Calculated properties

With r²SCAN+rVV10, we obtain for hexagonal Bi1 Cu1 Sr1 in #194 a calculated electronic band gap of 0.0 eV.
With DFT (r2SCAN), we obtain for tetragonal B2 Nb2 Ta1 in #127 a majority-minus-minority spin polarisation of the current of 0.00 %, a smallest principal value of the plasma frequency tensor of 4.12 eV, an intraband plasma frequency maximised over crystal directions of 5.47 eV, a ρ × λ of 15.2 10⁻¹⁶ Ω m², a resistivity × electron MFP, best axis of 11.2 10⁻¹⁶ Ω m² and a product of bulk resistivity and mean free path along the least favourable axis of 18.5 10⁻¹⁶ Ω m².
With DFT (r2SCAN), we obtain for antiperovskite Ti₃TlN a V/N of 15 Å³ per atom.
With r²SCAN+DMFT at 600 K with a fixed double counting, paramagnetic, with an assumed rate for phonons, we obtain for hexagonal Mn1 Sn1 in #191 (double counting: fixed, bands: r2scan, kelvin: 600) an electrical resistivity at 600 K from dynamical mean-field theory of 231 μΩ-cm.